an optimally tuned hybrid with spin-orbit coupling predicts that ZnIr2Se4 (Fd-3m) has a calculated band gap of 1.24 eV.

r2SCAN gives BaLiSb (P-62m) a calculated band gap of 1.04 eV.